{"compound": "trigonal Cd3HgS3Se", "space_group": "P3m1", "system": "neutral native selenium interstitial, supercell size: 32 atoms, reference: pure elements", "method": "DFT-PBEsol", "defect formation energy [eV]": 1.39}
{"compound": "orthorhombic Ta2O5", "space_group": "Pmmn", "system": "tantalum-site hafnium, 25% Hf doping", "method": "DFT-PBEsol", "lattice constant a [Å]": 3.875, "lattice constant b [Å]": 13.15, "lattice constant c [Å]": 3.890, "mean distance from the doped site to its 6 nearest neighbours [Å]": 2.061, "change in volume per atom [%]": 2.468}
{"compound": "α-Ti", "space_group": "P63/mmc", "system": "(10-10) surface, 5.0 Å film", "method": "DFT (LDA)", "remark": "doubtful: it includes the strain energy of another functional's geometry", "surface energy [J/m2]": 2.32, "measured": "Ti (P63/mmc): mean surface energy = 1.7 J/m²"}
{"compound": "rhombohedral Bi(11-20) slab", "system": "thickness t = 13.6 Å", "method": "optB86b-vdW", "work function [eV]": 4.15, "measured": "Bi (R-3m): work function = 4.22 eV (relatively uncertain value, photoemission)"}
{"compound": "Mo2SeTe3", "space_group": "P3m1", "method": "r²SCAN+rVV10", "computed widest gap near the Fermi level [eV]": 0.687, "computed gap between filled and empty levels [eV]": 0.687}
{"compound": "Co2PtAl", "space_group": "I4/mmm", "system": "(100) surface, 5.5 Å film", "method": "PET-OMat-S (machine-learned potential)", "surface energy [J/m2]": 2.06}
{"compound": "orthorhombic ordered TiSe0.5S0.5", "space_group": "Imm2", "system": "neutral hydrogen in an interstitial position, supercell size: 32 atoms, reference: pure elements", "method": "rev-vdW-DF2", "remark": "doubtful: it includes the strain energy of another functional's geometry", "defect formation energy [eV]": -0.20}
{"compound": "tetragonal Ca2FeO3Cl", "space_group": "P4/nmm", "method": "r²SCAN+rVV10", "remark": "doubtful", "density of states within about 0.4 eV of the Fermi level [states/eV per atom]": 0.130, "spin polarisation near the Fermi level [%]": -49.04}
{"compound": "orthorhombic YIn3N4", "space_group": "Pmmm", "method": "DFT-PBE", "density of states within about 0.4 eV of the Fermi level [states/eV per atom]": 0.027}
{"compound": "rock-salt ScN(001) slab", "space_group": "Fm-3m", "system": "thickness t = 13.5 Å", "method": "DFT-PBE", "mean distance to the nearest neighbour [Å]": 2.216, "distance between the film's outermost nuclei [Å]": 11.19, "shortest distance between two atoms [Å]": 2.184}
{"compound": "rhombohedral Bi2Se3", "space_group": "R-3m", "system": "sheet, 2 layers", "method": "PBE+D3(BJ)", "remark": "doubtful", "hole mass (harmonic mean over directions) [m_e]": 0.422}
{"compound": "face-centered cubic Au(111) slab", "system": "thickness t = 9.5 Å", "method": "DFT-PBEsol", "work function [eV]": 5.26, "measured": "work function = 5.3 eV (single crystal, (111) face)"}